First-principles data

DFT-PBEsol predicts that hexagonal BaCaNH (space group #186) (+2.4% [0001] uniaxial strain) has a volume per atom of 19 Å³/atom.